orthorhombic Mn$_5$Pt (space group Cmmm)
functional: GGA-PBEsol
remark: doubtful
ρ$_{calc}$: 11.06 g/cm³
average nearest-neighbor distance ⟨d$_{NN}$⟩: 2.519 Å
lattice parameter a: 3.621 Å
b lattice parameter: 10.90 Å
c-axis length: 3.572 Å
avg. 1NN shell distance (Mn site): 2.675 Å

cubic AuGaMgY (space group F$\bar{4}$3m)
functional: GGA-PBEsol
lowest optical phonon frequency at Γ (imaginary shown as negative): 87.00 cm^-1
EPC constant λ: 0.380
electronic mean free path ℓ at 300 K: 9.958 nm

CdZn2S2Se (space group C222)
functional: HSE06
calculated direct band gap: 1.806 eV

Li2BaCaSb2 (space group P-3m1)
functional: GGA-PBEsol
ρ$_{calc}$: 4.457 g/cm³
average nearest-neighbor distance ⟨d$_{NN}$⟩: 2.981 Å
lattice parameter a: 4.800 Å
c-axis length: 8.119 Å
mean distance d$_{avg}$ of the 3 nearest atoms from the Sb site: 2.803 Å

trigonal SSeZn$_2$ (space group P3m1), +0.75% uniaxial deformation along [0001]
functional: r²SCAN
lattice parameter a: 3.894 Å
c-axis length: 6.460 Å
ρ$_{calc}$: 4.734 g/cm³
average nearest-neighbor distance ⟨d$_{NN}$⟩: 2.369 Å
shortest S nearest-neighbour distance: 2.341 Å
d$_{max}$ from S to its first coordination shell: 2.368 Å

RbMgTlF4 (space group I4mm)
functional: HSE06
calculated bandgap: 5.35 eV

tetragonal EuLaPo$_2$ (space group P4/mmm)
functional: HSE12
magnetization M: 1.76 μB per atom

rhombohedral GeInTe$_2$ (space group R$\bar{3}$m), +1% strain along [1$\bar{1}$00], no Poisson relaxation
functional: vdW-DF3-opt1
density of states within about 0.2 eV of the Fermi energy: 0.440 states/eV per atom
average Fermi velocity: 7.192 10⁵ m/s

tetragonal Mg$_3$O$_5$Zn$_2$ (space group I4/mmm), at 12 GPa
functional: evGW0@r²SCAN
calculated bandgap: 5.37 eV

rhombohedral CrFeNi$_3$Pd (space group R3m)
functional: PET-OMat-S (machine-learned potential)
remark: not the ground state
formation enthalpy: 0.07 eV/atom

BaSc2S2Se2 (space group Cccm)
functional: MACE-MPA-0 (machine-learned potential)
lowest optical phonon frequency at Γ (imaginary shown as negative): 26.11 cm^-1

tetragonal CdHgS$_4$Zn$_2$ (space group P$\bar{4}$2m), +5.4% [110]/[001] shear strain
functional: vdW-DF-cx
remark: doubtful: the differences between the cells may be largely numerical noise or rounding
lowest optical phonon frequency at Γ (imaginary shown as negative): 32.69 cm^-1